First-principles data

LDA gives a neutral palladium monovacancy (V(Pd)) (11-fold site) in TiPd5Si (No. 123) (28-atom host supercell) a density of electronic states g(E) within roughly 0.4 eV on either side of the Fermi level of 0.598 states/eV per atom.